First-principles data

Crystal  Symmetry  Case  Method  Remark  Result
tantalum(III) nitride  P-6m2, No. 187  self-supporting film (orientation (0001), thickness 1.3 nm), conduction along [11-20] at 300 K, ordered array of 6.7 hydrogen adatoms per nm² on the upper face of 9 atomic layers ending in tantalum on both sides  PBEsol on rescaled r2SCAN geometries  not checked against measurements; a slightly lower magnetic state may exist; for the clean film: functionals differ widely on its moments  fraction of the adsorbate-free film's ballistic conductance along the same lattice direction 0.624
gas-phase reaction Hf(MeCp)2(CH3)2 + Si(OH)2(OSiH3)2 → Hf(OSi(OH)(OSiH3)2)(MeCp)2(CH3) + CH4  -  second reactant: a molecular model of a geminal silanol; surface modeled: silica  PW6B95-D3(BJ)//ωB97X-D3(BJ)  not checked against measurements  298 K activation enthalpy for the singlet channel measured from the separated-reactant asymptote -10.1 kJ/mol